According to r2SCAN, monoclinic AuGe2 (space group C2/c) has an atomic volume of 18.6 Å3/atom.
At the r2SCAN level, tetragonal CaMg2Zn3 (space group P4/mmm) shows an atomic volume of 19.4 Å3/atom.